{"compound": "Tl2CaGeS4", "space_group": "I-42m", "method": "PBEsol", "remark": "without LO-TO splitting", "ω_max(Γ) [cm^-1]": 358}